DFT results

r²SCAN gives a single CuInP$_2$S$_6$-type layer of CuSbP$_2$S$_6$ (uniform polarization reversal at fixed lattice) (remark: not checked against measurements) an E$_b$ for polarization reversal of 207.67 meV per 10-atom cell.